Computed values

| Crystal | Space group | Theory | Remark | Magnetization M [μB per atom] |
|---|---|---|---|---|
| NaGdGe28Se6S24 | P-1 | r²SCAN | the magnetic order is undecided | 0.1 |
| orthorhombic Pd3Zn10O16 | Pmmm, orthorhombic | HSE | - | 0.0 |
| monoclinic ZnZr5ScSb | C2, monoclinic | r²SCAN+rVV10 | - | 0.0 |
| BaPb6Cu2S8 | P4332 | r²SCAN | - | 0.0 |
| monoclinic Sn3HfO8 | P2/m, monoclinic | r²SCAN | - | 0.0 |
| Y3HO3ClF | P-3m1 | r²SCAN+rVV10 | - | 0.0 |
| monoclinic AlFe5Zr3 | C2/m, monoclinic | r²SCAN | - | 0.9 |
| Na3Al2(PO4)3 | Ia-3d | r²SCAN | - | 0.0 |
| hexagonal AuScGe | P6_3mc, hexagonal | r²SCAN | - | 0.0 |
| trigonal HfSc2MgTe6 | P-31m, trigonal | r²SCAN+rVV10 | - | 0.0 |
| orthorhombic V3O7 (trivanadium heptoxide) | I2_12_12_1, orthorhombic | r²SCAN+U | - | 0.0 |
| trigonal CeIn5B6O18 | P-3, trigonal | r²SCAN | the magnetic order is undecided | 0.0 |
| cubic InIrSb | F-43m, cubic | r²SCAN | - | 0.0 |
| Ga8SbAs7 | Pmn21 | r²SCAN | - | 0.0 |
| rhombohedral YSiTe3 | R-3, rhombohedral | r²SCAN+rVV10 | - | 0.0 |
| BiAs3O6 | P4332 | r²SCAN | - | 0.0 |